formula & symmetry & functional & result \\
\hline
Pd$_{4}$As & P-42$_{1}$c, no. 114 & DFT (r2SCAN) & magnetization M 0.00 μ_B/atom \\
SrUON$_{2}$ & P4/mmm, no. 123 & DFT (r2SCAN) & V/N 15.6 Å³ per atom \\
Cs2PoSe3 & Cm & r2SCAN+rVV10 & density ρ 4.72 g/cm³; cohesion energy 2.85 eV atom⁻¹ \\
TaNbO$_{4}$Br$_{2}$ & Cm, no. 8 & HSE06+D3 & magnetization M 0.00 μ_B/atom \\